Al2AsP (space group P2_1/m, monoclinic) was studied in LAK, where its formation energy from the elements equals -0.36 eV per atom.

Within r2SCAN meta-GGA, a neutral scandium interstitial (Sc_i) in C-type O3Sc2 (40-atom cell) (remark: doubtful) is found to have a total spin magnetic moment of the cell of 1 Bohr magnetons.